1. multilayer WSe2 with 4 layers in an AbA–CaC–BcB–CbC arrangement, stacking written from the bottom layer up, anion sites capitalized: r2SCAN+rVV10 vertical distance between the adjacent surface atomic planes of layers 1 and 2, counted from the bottom 3.276 Å, vertical distance between the adjacent surface atomic planes of layers 2 and 3, counted from the bottom 3.271 Å, vertical distance between the adjacent surface atomic planes of layers 3 and 4, counted from the bottom 3.261 Å
2. a 6-layer stack of BN in Ab Bc Ab Bc Ab Bc stacking, sites lettered from the bottom, anions in capitals: r2SCAN+rVV10 vertical distance between the adjacent surface atomic planes of layers 1 and 2, counted from the bottom 3.276 Å, vertical distance between the adjacent surface atomic planes of layers 2 and 3, counted from the bottom 3.260 Å, vertical distance between the adjacent surface atomic planes of layers 3 and 4, counted from the bottom 3.258 Å, vertical distance between the adjacent surface atomic planes of layers 4 and 5, counted from the bottom 3.260 Å, vertical distance between the adjacent surface atomic planes of layers 5 and 6, counted from the bottom 3.274 Å
3. AbA-BcB-CaC-AbA-BcB-CaC stacked 6-layer WS2, stacking written from the bottom layer up, anion sites capitalized: LDA (remark: not checked against measurements) vertical distance between the adjacent surface atomic planes of layers 1 and 2, counted from the bottom 2.934 Å, vertical distance between the adjacent surface atomic planes of layers 2 and 3, counted from the bottom 2.940 Å, vertical distance between the adjacent surface atomic planes of layers 3 and 4, counted from the bottom 2.942 Å, vertical distance between the adjacent surface atomic planes of layers 4 and 5, counted from the bottom 2.940 Å, vertical distance between the adjacent surface atomic planes of layers 5 and 6, counted from the bottom 2.934 Å
4. a 5-layer stack of MoS2 in AbA BcB AbA CaC AcA stacking, sites lettered from the bottom, anions in capitals: optB86b-vdW (remark: not checked against measurements) vertical distance between the adjacent surface atomic planes of layers 1 and 2, counted from the bottom 3.036 Å, vertical distance between the adjacent surface atomic planes of layers 2 and 3, counted from the bottom 3.035 Å, vertical distance between the adjacent surface atomic planes of layers 3 and 4, counted from the bottom 3.036 Å, vertical distance between the adjacent surface atomic planes of layers 4 and 5, counted from the bottom 3.060 Å
5. vdW trilayer of MoSe2 (AbA, bottom), WSe2 (CaC, middle) and MoSe2 (AbA, top), atomic planes listed from the bottom, A/B/C for anions, layers strained to share one in-plane unit cell: rev-vdW-DF2 (remark: not checked against measurements) vertical distance between the adjacent surface atomic planes of layers 1 and 2, counted from the bottom 3.168 Å, vertical distance between the adjacent surface atomic planes of layers 2 and 3, counted from the bottom 3.168 Å
6. 4-layer MoSe2 slab with the stacking sequence AbA/BcB/CaC/BcB, stacking written from the bottom layer up, anion sites capitalized: r2SCAN+rVV10 vertical distance between the adjacent surface atomic planes of layers 1 and 2, counted from the bottom 3.251 Å, vertical distance between the adjacent surface atomic planes of layers 2 and 3, counted from the bottom 3.245 Å, vertical distance between the adjacent surface atomic planes of layers 3 and 4, counted from the bottom 3.252 Å